First-principles data

Calculations on RuOF2 [Cmmm] with r²SCAN yield an E_f of -1.63 eV per atom.

Calculations on a Ti9In4C6(0001) slab [P63/mmc] with r²SCAN yield a surface energy per unit area of 0.61 J m⁻².

With r²SCAN, we obtain for perovskite ThTaN3 a bulk modulus of 259 GPa.

Calculations on a CoGaAs(0001) slab [R-3m] (NSP calculation) with PBEsol yield a work function Φ of 4.89 eV.

With r²SCAN, we obtain for Zr2Co3Si [R-3m] an average formation energy E_f for a vacancy set of 1.92 eV.

Calculations on LiTiTa3N5 [Pmm2] with r²SCAN yield a modulus of rigidity of 198 GPa and a Young's modulus of 482 GPa.

With r²SCAN, we obtain for the (01-12) surface of Ba23HgSb8(BO3)8 [P3m1] a surface energy per unit area of 0.63 J m⁻².

Calculations on a TiSi39C40(001) slab [Pm] with r²SCAN (remark: may be polar) yield a surface energy per unit area of 3.67 J m⁻².

With r²SCAN, we obtain for the (010) surface of Sn7Nb12O44 [P-1] a surface energy per unit area of 1.04 J m⁻².

With HSE06, we obtain for Y2MgPtW2O12 [P21] a calculated E_g (direct) of 2.87 eV.

Calculations on CsV14S4 [P4/mmm] with r²SCAN yield a ρ of 5.21 g/cm^3, a formation energy ΔE_cp relative to the most competing phases of 55 meV atom⁻¹, a cohesive energy E_c of 4.63 eV per atom and a N(E_F) of 0.80 per eV per atom.

With r²SCAN, we obtain for Ge3Mo4N3 [P63/mcm] a volume of 13.3 A^3/atom.

Calculations on ZnGa4As4S [R3m] with HSE06 yield a calculated VBM–CBM gap of 1.35 eV.

Calculations on Ba4Cu3O6(O2) [R3m] with r2SCAN+U yield a ρ of 6.15 g/cm^3 and a formation energy ΔE_cp relative to the most competing phases of 64 meV atom⁻¹.

Calculations on a WRe16OsAs42(100) slab [Cm] with r2SCAN+rVV10 yield a surface energy per unit area of 1.09 J m⁻².

With r²SCAN, we obtain for Y11ThTa3TcO28 [P2] a maximum magnetic moment on an individual atom of 1.75 Bohr magnetons, a saturation magnetization of 0.00 T and an energy by which FM order is favored over the best competing order of -3 meV per magnetic atom.

With r²SCAN, we obtain for Y8Co4PdSi4H3I7 [Cm] (remark: the magnetic order is undecided) a maximum magnetic moment on an individual atom of 1.37 Bohr magnetons, a saturation magnetization of 0.03 T, a magnitude of the spin polarization at the Fermi level of 70 % and an energy by which FM order is favored over the best competing order of -13.1 meV per magnetic atom.

With RPBE, we obtain for an Y2Co7(0001) slab [R-3m] a DFT-RPBE adsorption energy E_ads of H of -0.55 eV, a DFT-RPBE adsorption energy E_ads of N of -1.05 eV and a difference in energy of adsorption (H minus N) at the GGA-RPBE level of 0.50 eV.

With r2SCAN+U, we obtain for Sc3MoO6 [R-3] an E_f of -3.42 eV per atom.

With r2SCANh, we obtain for Mg15BeSn16P32 [P-4] an E_f of -0.41 eV per atom.

Calculations on MnGeO4 [Cmmm] with r²SCAN yield a modulus of rigidity of 139 GPa and a Young's modulus of 352 GPa.

With G₀W₀@r2SCAN, we obtain for LiZn8GaSe2S8 [P21] a calculated G₀W₀ gap of 3.38 eV.

With r2SCAN+rVV10, we obtain for TlSc2S3 [P-3m1] a magnetic moment of 0.00 μB/atom.

Calculations on BeZrN2 [Cm] with r²SCAN yield a calculated E_g (direct) of 2.43 eV.

Calculations on CaAgSF [Ibam] with r2SCAN+rVV10 yield a ρ of 4.86 g/cm^3, a formation energy ΔE_cp relative to the most competing phases of 12 meV atom⁻¹ and a cohesive energy E_c of 4.59 eV per atom.

With r2SCAN+U, scaled to measurement, we obtain for MgPtTeO6 [P-31c] a r2SCAN+U-derived photon energy of Mn(II) emission of 1.99 eV.

With r²SCAN, we obtain for Ga4Al12As15Te [I-43m] a bulk modulus of 69 GPa.

With a fit to the RPA's screening (on r2SCAN's bands), we obtain for tetragonal BaO2 [I4/mmm] a range-separation parameter μ of 1.41 Å⁻¹.

With HSE06, we obtain for AlCrO3 [R3c] a calculated E_g (direct) of 4.79 eV.

With r2SCAN+U, we obtain for ZnMo2O4 [Pbcm] an E_f of -1.80 eV per atom.

When MnAl2O4 (Fd-3m) is measured, the density is 4.04 g/cm³ (galaxite, natural mineral). Calculations on MnAl2O4 spinel with r2SCAN+U yield a ρ of 4.15 g/cm^3 and a formation energy ΔE_cp relative to the most competing phases of -35 meV atom⁻¹.

Calculations on Ni2Pd6CuAu3Al6 [Amm2] with r²SCAN yield an E_f of -0.62 eV per atom.